{"compound": "chalcopyrite CdSiAs2", "system": "temperature: 300, bands: hse06, doping: 18", "method": "Boltzmann transport at a constant relaxation time (r2SCAN's bands fitted to HSE06's, without spin-orbit coupling)", "thermoelectric power from the band structure alone at a hole density of 10¹⁸ cm⁻³ and 300 K [uV/K]": 361, "maximum p-type power factor at 300 K (τ = 10 fs) [μW/(cm K²)]": 11.0, "best-axis power factor S²σ at optimal hole doping at 300 K for a relaxation time of 10 fs [μW/(cm K²)]": 11.3, "p-type PF_best/PF_worst at 300 K and the optimal doping for the best axis": 1.0}